* vertical SnS2/HfS2 heterostructure of monolayers: r2SCAN+rVV10 with HSE06 band edges electron barrier from the lower sheet into the upper -0.054 eV